Simulation summary

crystal  symmetry  system  method  volume [Å³ per atom]
TiMoS3Se  No. 156  under uniaxial strain of +1.5% in the [11-20] direction  rVV10  19.9